Calculated properties

r²SCAN+rVV10//rev-vdW-DF2 predicts that the reaction Si2H6* → 2 SiH3* on Si-terminated tetragonal MoSi2(112) (remark: the same calculation in rev-vdW-DF2 missed its lab check; DFT didn't follow the whole path) has an intrinsic activation energy of the surface step, from the adsorbed reactant of 0.52 eV and an apparent activation energy relative to the gas-phase reactant of 0.14 eV.
optB88-vdW//rev-vdW-DF2 gives *CH₃N(CH₃)CH₂CHN(CH₃)CH₃ → *CH₃N(CH₃)CH₂CN(CH₃)CH₃ + *H over Ni(111) (remark: the same calculation in rev-vdW-DF2 missed its lab check) an intrinsic activation energy of the surface step, from the adsorbed reactant of 0.59 eV.
rev-vdW-DF2 gives Ru(101̄5): cyclo[C(CHCH)CCCHCH]* → cyclo[C(CHC)CCCHCH]* + H* (remark: this method missed its lab check) an intrinsic activation energy of the surface step, from the adsorbed reactant of 0.52 eV.
r²SCAN+rVV10//rev-vdW-DF2 predicts that *CH₂CH(CH₂)O → *CH₂CHCH₂ + *O over Ir(211) (remark: the same calculation in rev-vdW-DF2 missed its lab check) has an intrinsic activation energy of the surface step, from the adsorbed reactant of 0.69 eV.